Calculated properties

## LaNi2Si (space group R-3m), neutral vacancy on the Si sublattice (V(Si)), Si-rich regime
r2SCAN results
remark: ends as Ni on Si's site, 4.6 Å from a vacancy of Ni
change of net moment: 0.0 μB